First-principles data

According to r²SCAN ΔSCF on r²SCAN+rVV10 geometries, a Si atom (bonded to 3 O and C) of intact adsorbed (3-aminopropyl)triethoxysilane on Ru(0001), with a full layer of H in fcc hollows (coverage 0.63 per nm²) (remark: not checked against measurements; at best metastable, as a reacted form is lower) has an initial-state part of the Si 2p3/2 shift (relative to Si bonded to 3 O and C in gaseous APTES, after adding the adsorbate-free surface's work function) of 1.15 eV.
At the r²SCAN ΔSCF on r²SCAN+rVV10 geometries level, a Si atom (bonded to F and 3 C) of intact adsorbed SiMe3F on 0.25 ML O(fcc)/Ir(111)-(2×2) (areal coverage of 0.98 per square nanometer) (remark: not checked against measurements) shows an initial-state part of the Si 2p3/2 shift (relative to Si bonded to F and 3 C in gaseous SiMe3F, after adding the adsorbate-free surface's work function) of 1.19 eV.